Simulation summary

Within RPBE ΔSCF on r2SCAN+rVV10 geometries, a Cu atom (in C5H7CuO2; bonded to 2 O, and to 3 Ir of the surface) of the adsorbed product of the step Cu(acac)2 → Cu(acac)* + acac* on uncovered (111) face of iridium (surface concentration Γ = 0.98 nm⁻²) (remark: its lab check passed, but had no case like this; its calibration, in a metal, may not carry over; the product may have lower forms; less sure for a transition metal in a compound) is found to have a Cu 2p3/2 binding energy (referenced to the Fermi level, calibrated to one measured line) of 931.72 eV.
Within r2SCAN ΔSCF on r2SCAN+rVV10 geometries, a surface Cu atom (bonded to 9 Cu, and to N of the adsorbate; 0.3 Å above the adsorbate-free surface's top heavy atom; one of 2 alike) beside intact adsorbed Hf(NEtMe)4 on uncovered (111) face of copper (surface concentration Γ = 0.67 nm⁻²) (remark: its lab check passed, but had no case like this) is found to have a Cu 2p3/2 binding energy (referenced to the Fermi level, calibrated to one measured line) of 932.57 eV, a copper 2p3/2 core-electron binding energy shift (ΔCEBE) from the same level in the substrate of -0.24 eV, a Cu 2p3/2 core-level shift excluding final-state screening, relative to the same line of the substrate of -0.20 eV and a final-state relaxation term in BE(Cu 2p3/2) − BE(substrate Cu 2p3/2) of -0.04 eV.
A surface Cu atom (bonded to O, and to Cl of the adsorbate; 0.6 Å below the adsorbate-free surface's top heavy atom) beside reacted Si2Cl6 (split into Cl4Si2 (on Cu and O) and 2 × Cl (on Cu)) on clean (111) surface of Cu2O (surface concentration Γ = 0.81 nm⁻²) was studied in HSE06 ΔSCF on r2SCAN+rVV10 geometries (remark: its lab check passed, but had no case like this; another termination may be more stable; the surface is metastable, as it has a lower form; its calibration, in a metal, may not carry over; other products may be lower; less sure for a transition metal in a compound), where its Cu 2p3/2 core ionization energy (relative to the vacuum level of the surface with no adsorbate, calibrated using one experimental peak) equals 937.45 eV.